Ti3Pt2NiSi3 (Imm2) by SevenNet-l3i5+D3(BJ) (machine-learned potential) -> formation energy per atom -0.93 eV per atom
LaY2Ga6 (R-3m) by BEEF-vdW -> formation energy per atom -0.64 eV per atom
RhNaS$_{2}$ (P-3m1, trigonal) by DFT-LDA (remark: doubtful: it includes the strain energy of another functional's geometry) -> formation energy per atom -0.90 eV per atom
La2Ti2SiO9 (C2/m) by GGA-PBEsol -> formation energy per atom -3.31 eV per atom
Ra2GeO4 (I4/mmm) by r2SCAN+D3(BJ) -> formation energy per atom -2.48 eV per atom
TiSn4S8Se2 (C2/m), sheet, 1 layer by PET-OMAD-S+D3(BJ) (machine-learned potential) -> formation energy per atom -0.55 eV per atom
AgLiSc$_{2}$Se$_{4}$ (Ima2, orthorhombic) by PET-OMat-S (machine-learned potential) -> formation energy per atom -1.30 eV per atom
Fe$_{2}$W$_{3}$MnB$_{4}$ (Amm2, orthorhombic) by SevenNet-l3i5 (machine-learned potential) -> formation energy per atom -0.38 eV per atom
AgLiMnAsTe4 (I-4) by AM05 (remark: doubtful: it includes the strain energy of another functional's geometry) -> formation energy per atom -0.05 eV per atom
InZnRhIr (P-43m, cubic) by r2SCAN+SOC (remark: doubtful: it includes the strain energy of another functional's geometry) -> formation energy per atom -0.33 eV per atom
Pb$_{4}$MgS$_{4}$Se (Imm2, orthorhombic) by r2SCAN meta-GGA -> formation energy per atom -0.82 eV per atom
Cu$_{4}$YLaSi$_{4}$ (Cmmm, orthorhombic) by rev-vdW-DF2 (remark: doubtful: it includes the strain energy of another functional's geometry) -> formation energy per atom -0.59 eV per atom
ZnHgCdSe$_{3}$ (Cm, monoclinic) by SCAN+rVV10 (remark: doubtful: it includes the strain energy of another functional's geometry) -> formation energy per atom -0.52 eV per atom
Sn$_{3}$Pb$_{3}$Te$_{5}$Se (C2/m, monoclinic) by r2SCAN meta-GGA (remark: doubtful: it includes the strain energy of another functional's geometry) -> formation energy per atom -0.40 eV per atom
CaMgPd (Pnma) by r2SCAN+SOC (remark: doubtful: it includes the strain energy of another functional's geometry) -> formation energy per atom -0.60 eV per atom
FeAl3Si2 (Pbcn) by MACE-MPA-0 (machine-learned potential) -> formation energy per atom -0.23 eV per atom
CsRbH2Cl4 (I422) by SG4 (remark: doubtful: it includes the strain energy of another functional's geometry) -> formation energy per atom -1.27 eV per atom
Cu2HfP2 (P-3m1) by PET-OMAD-S (machine-learned potential) -> formation energy per atom -0.67 eV per atom
CaMg2Zn9 (C2/m) by GGA-PBEsol (remark: doubtful: it relaxed to a cell whose proportions differ from the given one's by over 8%) -> formation energy per atom -0.20 eV per atom
Pt$_{2}$SnTiSe$_{8}$ (Cm, monoclinic), atomically thin sheet, 1L nanosheet by r2SCAN meta-GGA (remark: doubtful: it includes the strain energy of another functional's geometry) -> formation energy per atom -0.63 eV per atom
Y$_{5}$SiSe$_{5}$ (C2/m, monoclinic) by GGA-PBEsol -> formation energy per atom -1.76 eV per atom
Li2TeF6 (P-31m) by GGA-PBEsol -> formation energy per atom -2.48 eV per atom
HgSn$_{2}$S$_{3}$ (I4/mmm, tetragonal) by DFT-LDA (remark: doubtful: it includes the strain energy of another functional's geometry) -> formation energy per atom -0.37 eV per atom
CoPdAg$_{2}$F$_{6}$ (P-1, triclinic) by GGA-PBEsol -> formation energy per atom -1.20 eV per atom
Al$_{3}$ReU$_{2}$ (P6$_{3}$/mmc, hexagonal) by r2SCAN meta-GGA (remark: doubtful) -> formation energy per atom -0.34 eV per atom
Zr2ZnIn (Pmmm) by r2SCAN meta-GGA -> formation energy per atom -0.34 eV per atom
Zn$_{2}$CdMgSe$_{4}$ (Cm, monoclinic) by PET-OMat-S (machine-learned potential) -> formation energy per atom -0.81 eV per atom
Ni$_{2}$TaS$_{3}$ (P2$_{1}$/m, monoclinic), atomically thin sheet, 1L nanosheet by MS-PBEl (remark: doubtful: it includes the strain energy of another functional's geometry) -> formation energy per atom -0.59 eV per atom
GaAl$_{5}$PAs$_{2}$Sb$_{3}$ (Cm, monoclinic) by MACE-MPA-0 (machine-learned potential) -> formation energy per atom -0.30 eV per atom
ReWS$_{4}$ (Pmmn, orthorhombic) by r2SCAN meta-GGA (remark: doubtful: it includes the strain energy of another functional's geometry) -> formation energy per atom -0.64 eV per atom
SnS (Cmc2$_{1}$, orthorhombic), atomically thin sheet, 1L nanosheet by DFT-LDA (remark: doubtful: it includes the strain energy of another functional's geometry) -> formation energy per atom -0.42 eV per atom
MgHgTe2 (Pmn21) by SCAN+rVV10 (remark: doubtful: it includes the strain energy of another functional's geometry) -> formation energy per atom -0.54 eV per atom